DFT-LDA run on polar orthorhombic Hf₀.₅Zr₀.₅O₂ (space group Pca2_1) with 6.25% of the cations replaced by Y and 6.25% by Ta, (001) layer under equibiaxial strain of 0%, one Hf₁₄Zr₁₄Y₂Ta₂O₆₄ special quasi-random cell, domain-wall-free switching with interchange of spacer and polar sublayers (remark: the same calculation in r2SCAN+rVV10 missed its lab check; real films switch at far lower fields) finished: forward intrinsic coercive field (maximum-slope estimate from the switching path) = 12.2 MV/cm, intrinsic coercive field from the maximum slope of the switching path, backward = 12.3 MV/cm
RPBE run on hexagonal TiB₂ [P6/mmm, no. 191], structure type AlB₂, tensile axis ∥ [2-1-10], other σij = 0 (remark: the same calculation in r2SCAN missed its lab check; in r2SCAN an instability sets in before the peak) finished: ideal tensile strength (ITS, first local maximum in true stress) = 69.6 GPa
HSE run on cubic BN [F-43m, no. 216], N_B, charge +1, spin 1/2, about C3v symmetry, nucleus: N with 4 B at 1.55 to 1.57 Å, 2.4 Å from the atom with the most spin, mean of 3 alike finished: nitrogen-14 hyperfine interaction tensor eigenvalue closest to zero = 4.73 MHz, ¹⁴N principal hyperfine coupling constant (middle by magnitude) = 4.76 MHz, largest-magnitude principal component of the nitrogen-14 hyperfine interaction = 9.02 MHz, part of the ¹⁴N hyperfine constant a_iso due to core-electron spin polarization = -1.13 MHz
r²SCAN+rVV10//rev-vdW-DF2 run on AlHI₂* → AlI₂* + H* on η2-CuAl(001) (Al/Cu-terminated, axis convention b < c < a) (remark: the same calculation in rev-vdW-DF2 missed its lab check) finished: transition-state energy relative to the adsorbed reactant = 0.60 eV, saddle-point energy with respect to the gaseous reactant = -1.86 eV
RPBE on r²SCAN geometries run on tetragonal IrO₂ [P4₂/mnm, no. 136], Sn interstitial migration (remark: not checked against measurements) finished: migration energy along [001] = 0.83 eV, barrier to long-range 3D migration = 1.61 eV, solution energy at the highest saddle point, relative to bulk Sn = 5.17 eV, energy cost of the true interstitial over the most stable form, where it replaces a host atom on its site = 0.05 eV, migration barrier for purely interstitial diffusion, without occupying a host lattice site = 0.78 eV
HSE06 ΔSCF on r²SCAN geometries run on amorphous Ga-Zn oxide (Ga:Zn = 1:1), Zn atom (with a share of the trapped electrons; neighbours O at 1.92, 2.06 and 2.10 Å; nearest metal Zn at 2.40 Å; 2.42 Å from the defect) at an O vacancy holding one H (charge -1; as H on metal; the missing O was bonded to 2 Ga and 2 Zn; nearest metals Ga at 1.7 Å, Zn at 2.1 Å, Ga at 2.3 Å, Zn at 2.4 Å and Zn at 2.8 Å) (remark: not checked against measurements; a learned potential made the glass; it may ionize in a larger cell; metals trap two of the electrons; without the cell's charged background, about 0.2 eV higher per unit of positive charge) finished: Zn 2p BE shift vs. mean Zn BE of the defect-free film = -0.72 eV
DD-RSH-CAM run on rhombohedral LaAlO₃ [R-3c, no. 167], Clᵢ (remark: a lower state may be missing; r2SCAN misplaces the host's 4f levels; a charge may not be stable; the carriers may be the host's own; the host's gap may be too wide; the guest may have taken a host atom's site; this method missed its lab check) finished: charge-state transition level (2+/3+) referenced to the VBM = 0.03 eV, charge-state transition level (2+/3+) under the CBM = 6.39 eV
harmonic transition-state theory on optB88-vdW//rev-vdW-DF2 run on surface reaction CH₃C(CH)C(CH₂)CH₃_ads → CH₃C(CH)C(CH)CH₃_ads + H_ads on RuAl(110), Al/Ru termination (remark: the same calculation in rev-vdW-DF2 missed its lab check on barriers) finished: log10 k_fwd (s⁻¹) at 200 °C = 8.9, log10 k_fwd (s⁻¹) at 300 °C = 9.6, log10 k_fwd (s⁻¹) at 400 °C = 10.1, base-10 logarithm of the per-site reverse rate constant in s⁻¹ at 300 °C and unit coverages = 5.6
PBEsol at r²SCAN's lattice run on m-ZrO₂, Si_Zr–Ga_Zr complex, defect charge -1, C1 point symmetry finished: average Si–O bond length over 4 bonds to the defect Si = 1.672 angstrom
HSE run on alpha-germanium(II) selenide [Pnma, No. 62], Er incorporated on the Ge sublattice (remark: a further charge may be stable; this method missed its lab check) finished: highest stable charge state = 1 e, lowest charge state that is stable = 0.00 e
r²SCAN run on orthorhombic NiSi(001) slab [Pnma, no. 62], MnP-type structure, axes b < a < c, 16.7 Å slab, cut between atomic planes 0.93 Å apart, with Si outermost on both sides, reconstructed in a cell of 5.11 × 6.69 Å, for the Ni atom 1.15 Å below the outermost atom finished: nearest Ni–Si separation = 2.23 angstrom
GGA-PBEsol run on rutile TiO₂/ZrO₂ (101) superlattice, P21/c phase, 3/1 cation-layer periodicity, no external stress (remark: not checked against measurements; the rutile cell can't hold a distortion that may lower it) finished: softest optical mode frequency at Γ (48 atoms per cell, LO-TO splitting not included) = 20 cm-1, frequency of the hardest optical Γ mode in the 48-atom cell with no LO-TO correction = 790 cm-1